Calculated properties

* WPt8 (I4/mmm, no. 139): WC density of states N(E) averaged over approximately EF ± 0.4 eV 0.838 states/eV per atom
* HfZrB4 (P6/mmm), (11-20) surface, 6.3 Å film: HSE06 hybrid DFT calculated band gap Eg 0.00 eV
* SrMg2Zn2In2 (R-3m, no. 166): r2SCAN meta-GGA lattice parameter a 4.628 angstrom, c lattice constant 27.40 angstrom, calculated density 4.867 g cm⁻³, mean nearest-neighbour distance 2.892 angstrom, shortest interatomic distance 2.672 angstrom
* Ni6Cu2SnPb11 (Pm, no. 6): rev-vdW-DF2 density of states N(E) averaged over approximately EF ± 0.4 eV 0.521 states/eV per atom
* CaLaS2 (P4/mmm), (110) surface, 11.5 Å film: HISS+SOC calculated band gap Eg 0.00 eV
* ZrV4Ru5 (P4/mmm, no. 123), (110) surface, 8.4 Å thick: optB88-vdW (remark: doubtful: it includes the strain energy of another functional's geometry) E_surf 2.56 J m⁻²
* Ca2GeS4 (P21), As substituting for S (site 3 of 4), 1 in 16: DFT (PBEsol) energy of substitution 2.38 eV
* 2H-tantalum(IV) selenide (P6_3/mmc, no. 194), Hf-for-Ta substitution (Hf(Ta)), 1-in-8 replacement: r2SCAN+D3(BJ) lattice parameter a 3.473 angstrom, c lattice constant 12.99 angstrom, doped-site bond distance d_avg, averaged over the 6 nearest neighbours 2.647 angstrom, atomic volume change ΔΩ/Ω0 1.714 %
* ZnGaAlSe3Te (P1, no. 1): r2SCAN meta-GGA lattice parameter a 5.685 angstrom, b lattice parameter 5.714 angstrom, c lattice constant 6.799 angstrom
* ZrNi4Ag (F-43m, no. 216), neutral Zr vacancy (V(Zr)), 24-atom supercell, referenced to the pure elements: r2SCAN+rVV10 defect formation energy 5.33 eV
* cubic perovskite TlMnCl3 (Pm-3m), neutral Cl vacancy, 30-atom cell: DFT (PBEsol) (remark: doubtful) net μ_spin per cell 0.000 Bohr magnetons, largest on-site spin moment 4.169 Bohr magnetons
* WNi8 (I4/mmm), (001) surface, 5.3 Å film: r2SCAN meta-GGA calculated band gap Eg 0.00 eV
* IrCo5Ni (I4mm): DFT (PBEsol) ΔEf 0.06 eV atom⁻¹
* Ta2W5 (R-3m, no. 166), (0001) surface, 12.9 Å thick: rMS-RPBEl density of states N(E) averaged over approximately EF ± 0.2 eV 0.644 states/eV per atom
* hafnium dioxide (C2/m, no. 12), (100) surface, 10.3 Å thick: HSE06 hybrid DFT calculated lowest direct band-gap energy E_dir 5.693 eV; vs expt.: bulk HfO2 (phase not stated): smallest direct gap 5.9 eV
* InGa3Te2Se2 (R3m, no. 160): HSE06+D3(BJ) calculated widest gap in the density of states around EF 0.911 eV, calculated HOMO-LUMO energy gap ΔEHL 0.911 eV